α-Si₃N₄, -0.5% biaxial strain parallel to (0001) by GFN1-xTB (tight binding) => electron effective mass m* 0.87 m_e [experiment: Si3N4 (amorphous): electron mass = 0.5 m_e (film, approximate value)]
Pt₄P₇Sb (space group R3, #146) by MACE-MPA-0 (machine-learned potential) (remark: without LO-TO splitting) => maximum zone-center phonon frequency (no LO-TO splitting) 438 cm^-1
ScAl₂LaO₆ (space group P3m1, #156) by DFT (PBE) => theoretical VBM–CBM gap 2.89 eV
Al₄AgNi₂Ru (space group P4/mmm, #123) by DFT-LDA => ΔEf -0.51 eV/atom
Mn2HgTe3 (space group I-4m2), spins alternating (110) planes by DFT (PBE) (remark: doubtful: it includes the strain energy of another functional's geometry) => total energy relative to the ferromagnetically initialized calculation -129.8 meV per Mn atom
AgGaSn (space group I4mm), on the lattice of CuGaSn by DFT (PBEsol) => mean density of states in a window of roughly ±0.2 eV centred on EF 0.363 states/eV per atom, mean carrier speed at the Fermi energy 12.00 10⁵ m/s
trigonal Se (space group P3221), -1% biaxial strain in the (11-20) plane by PBE+D3(BJ) => out-of-plane strain ε⊥ for the (11-20) orientation 1.073 %
Ni9Al2Ge (space group P4/mmm), +2.25% biaxial strain in the (100) plane, other dimensions held by r2SCAN meta-GGA => net magnetization 0.19 μ_B/atom